DFT results

PBEsol ΔSCF on r2SCAN+rVV10 geometries run on surface-hydroxylated m-HfO₂(1̄11) (2.3 OH_t and 2.3 OH_br per nm²), C atom (in C9H16HfN2; bonded to 2 H, N and Hf) of the adsorbed product of the step O-Hf(C5H5)(NMe2)2* + O → O-Hf(C5H5)(NMe2)(NMeCH2)* + OH (earlier: HfCp(NMe2)3 binds at O-H and loses NMe2 as HNMe2), adsorbate coverage of 0.76 per nm² (remark: its lab check passed, but had no case like this; the product may have lower forms) finished: C 1s BE (vs. E_vac of the adsorbate-free surface, one-point calibration to experiment) = 289.49 eV
PBEsol ΔSCF on r2SCAN+rVV10 geometries run on amorphous SiO2 with 2.1 OSiMe3 and 2.1 OH per nm², C atom (in C5H9N2, which has no bond to the surface; bonded to H, C and N; one of 2 alike) of reacted 1,3-dimethylimidazol-2-ylidene (turned into C5H9N2 (with H from the slab, with no bond to the surface)), coverage 0.69 per nm² (remark: its lab check passed, but had no case like this; one small patch, and a learned potential made the glass; the surface is metastable, as it has a lower form; other products may be lower) finished: C 1s BE (vs. E_vac of the adsorbate-free surface, one-point calibration to experiment) = 291.76 eV
r2SCAN ΔSCF on r2SCAN+rVV10 geometries run on La₂O₃(0001) (hexagonal, hydroxylated, 10.0 OH/nm²), C atom (in C7H11HfN; bonded to 3 H and N; one of 2 alike) of the adsorbed product of the step O-H* + O-Hf(C5H5)(NMe2)2* → (O)2Hf(C5H5)(NMe2)* + HNMe2 (earlier: HfCp(NMe2)3 binds at O-H and loses NMe2 as HNMe2), adsorbate coverage of 0.83 per nm² (remark: its lab check passed, but had no case like this; one of several forms of this termination; the surface is metastable, as it has a lower form; the product may have lower forms; a little less sure, as it converged slowly) finished: C 1s BE (vs. E_vac of the adsorbate-free surface, one-point calibration to experiment) = 289.82 eV
r2SCAN ΔSCF on r2SCAN+rVV10 geometries run on bare AlN (101̄0) substrate, C atom (in C4H10Ga; bonded to 2 H, C and Ga; one of 2 alike) of reacted GaEt3 (split into C4H10Ga (on Al and N) and C2H5 (on Al)), adsorbate coverage of 1.08 per nm² (remark: its lab check passed, but had no case like this; other products may be lower) finished: C 1s BE (vs. E_vac of the adsorbate-free surface, one-point calibration to experiment) = 289.35 eV
HSE06 ΔSCF on r2SCAN+rVV10 geometries run on hydroxylated α-Al₂O₃ (0001) facet with bridge-bonded OH at a surface concentration of 15.3/nm², C atom (in a molecule with no bond to the surface; bonded to 2 H, C and Ru; one of 2 alike) of intact adsorbed (2,4-dimethylpentadienyl)(ethylcyclopentadienyl)ruthenium, adsorbate coverage of 0.73 per nm² (remark: its lab check passed, but had no case like this) finished: C 1s BE (vs. E_vac of the adsorbate-free surface, one-point calibration to experiment) = 288.03 eV
HSE06 ΔSCF on r2SCAN+rVV10 geometries run on hydroxylated anatase TiO₂(001) surface (4.7 terminal OH/nm²), C atom (in CH3O3S; bonded to 3 H and S) of reacted MeSO3H (split into CH3O3S (on Ti) and H (on O)), adsorbate coverage of 0.78 per nm² (remark: its lab check passed, but had no case like this; the real surface's full reconstruction is left out; other products may be lower) finished: C 1s BE (vs. E_vac of the adsorbate-free surface, one-point calibration to experiment) = 291.75 eV